BAl$_{4}$N$_{2}$As$_{3}$ in I$\bar{4}$m2 by r²SCAN → density ρ 4.036 g/cm³, nearest-neighbor distance averaged over all atoms 2.056 Å, lattice parameter a 3.509 Å, lattice constant c 24.83 Å, average B-site bond length (4 nearest neighbors) 2.102 Å